First-principles data

tetragonal ZrNiCuSi<sub>2</sub> (I-4m2, tetragonal), -2.4% uniaxial deformation along [100] | r²SCAN | lowest optical phonon frequency at Γ (imaginary shown as negative) 167.1 1/cm
tetragonal Zr<sub>4</sub>CN (I-4m2, tetragonal) | HSE06 (remark: doubtful: it includes the strain energy of another functional's geometry) | ΔH<sub>f</sub> -1.03 eV/atom
monoclinic Li<sub>2</sub>CdSnTe<sub>3</sub>Se (Cm, monoclinic) | PBEsol | longitudinal sound velocity v<sub>l</sub> (polycrystalline) 2.974 km/s | isotropic aggregate V<sub>S</sub> 1.471 km/s | θ<sub>D</sub>^el 158.0 K
HfAs2 (P4/nmm) | SevenNet-l3i5 (machine-learned potential) | mean atomic volume 19.0 Å³ per atom
AgHg2GaSe2S2 (Cm) | PBEsol | bulk modulus B<sub>0</sub> 46 GPa
tetragonal Hf<sub>3</sub>Si<sub>2</sub> (P4/mbm, tetragonal), (001) plane strained biaxially by +0.5% | r²SCAN | lowest optical phonon frequency at Γ (imaginary shown as negative) 99.34 1/cm
rhombohedral Zr<sub>3</sub>SeS<sub>5</sub> (R3, rhombohedral), (0001) plane strained biaxially by -0.5% | HSE06+D3 | theoretical smallest direct gap 2.094 eV | E<sub>strained</sub> − E<sub>unstrained</sub> 0.647 meV per atom | average in-plane stress (tensile positive) -0.786 GPa
V4CrNi (P4/mmm) | HSE06 | ΔH<sub>f</sub> 0.13 eV/atom
tetragonal Cs<sub>2</sub>GeClBr<sub>5</sub> (I4mm, tetragonal) | TASK | electron effective mass 0.75 m_e
tetragonal Ca<sub>2</sub>TiPtO<sub>6</sub> (I4/m, tetragonal) | LDA | ΔH<sub>f</sub> -2.72 eV/atom
CoFe7 (Fm-3m) | HSE06 (remark: doubtful) | net magnetization 2.92 Bohr magnetons per atom
hexagonal Nb<sub>4</sub>ZnAlN<sub>2</sub> (P-6m2, hexagonal) | HSE06 | mean atomic volume 14.0 Å³ per atom